{"formula": "Au5 Ba2 Ge3", "sg": "P-4m2", "case": "neutral gold antisite on the germanium site (4-fold site), 30-site supercell, all Δμ = 0 relative to the elemental phases", "xc": "HSE06", "remark": "doubtful: it includes the strain energy of another functional's geometry", "ΔEf [eV]": -0.30}
{"formula": "As1 Ge2 La6 Te3", "sg": "P-1", "case": "neutral lanthanum vacancy (next to 2 As, 1 Ge and 3 Te), 36-site supercell, all Δμ = 0 relative to the elemental phases", "xc": "PBEsol", "ΔEf [eV]": 4.33}
{"formula": "Ga6Se5S", "sg": "P3m1", "case": "neutral Se vacancy (site 2 of 5), 36-atom cell, from the pure elements", "xc": "HSE06+D3(BJ)", "remark": "doubtful: it includes the strain energy of another functional's geometry", "ΔEf [eV]": 3.37}
{"formula": "Cd1 Hg1 S4 Zn2", "sg": "I-4", "case": "neutral cadmium vacancy, 32-site supercell, all Δμ = 0 relative to the elemental phases", "xc": "HSE06", "remark": "doubtful: it includes the strain energy of another functional's geometry", "ΔEf [eV]": 4.65}
{"formula": "SrW2O6", "sg": "C2/m", "case": "neutral W vacancy, 27-atom cell, from the pure elements", "xc": "HSE06", "remark": "doubtful", "ΔEf [eV]": 0.21}
{"formula": "Cd3 Pb3 S4 Se2", "sg": "Cm", "case": "neutral lead vacancy (site 1 of 3), 36-site supercell, all Δμ = 0 relative to the elemental phases", "xc": "mBEEF", "remark": "doubtful: it includes the strain energy of another functional's geometry", "ΔEf [eV]": 2.29}
{"formula": "CdHgZnTe3", "sg": "P3m1", "case": "neutral Te vacancy (site 6 of 6), 36-atom cell, from the pure elements", "xc": "PET-MAD-S 1.6 (machine-learned potential)", "ΔEf [eV]": 2.41}
{"formula": "InGa6P5As2", "sg": "R3m", "case": "neutral Ga vacancy (site 1 of 6), 42-atom cell, from the pure elements", "xc": "BEEF-vdW", "remark": "doubtful: it includes the strain energy of another functional's geometry", "ΔEf [eV]": 4.04}
{"formula": "Ca2 Pd3 Sb4", "sg": "I4/mmm", "case": "neutral antimony antisite on the palladium site (site 3 of 3), 36-site supercell, all Δμ = 0 relative to the elemental phases", "xc": "MACE-MPA-0 (machine-learned potential)", "ΔEf [eV]": 2.19}
{"formula": "Ta2Nb3C4", "sg": "C2/m", "case": "neutral Nb interstitial, 27-atom cell, from the pure elements", "xc": "r²SCAN", "ΔEf [eV]": 7.24}
{"formula": "Cd1 Mg2 O4 Zn1", "sg": "P4/mmm", "case": "neutral zinc vacancy, 32-site supercell, all Δμ = 0 relative to the elemental phases", "xc": "r²SCAN", "ΔEf [eV]": 3.81}
{"formula": "Al1 In2 N4 Sc1", "sg": "R-3m", "case": "neutral nitrogen vacancy (next to 3 In and 3 Sc), 32-site supercell, all Δμ = 0 relative to the elemental phases", "xc": "vdW-DF", "remark": "doubtful: it includes the strain energy of another functional's geometry", "ΔEf [eV]": 3.05}